Sc-doped wurtzite ZnO with Sc on 12.5% of cation sites and charge-compensating vacancies on 6.25% of cation sites, zero external stress, single Zn₃₉Sc₆O₄₈ SQS cell, concerted ferroelectric switching via layered hexagonal geometry
functional: r2SCAN+rVV10
spontaneous polarization Ps (half the switched charge along c): 68.0 μC/cm²
mean anion–cation relative displacement: 0.998 Å
path-averaged effective charge of an anion: -2.01 e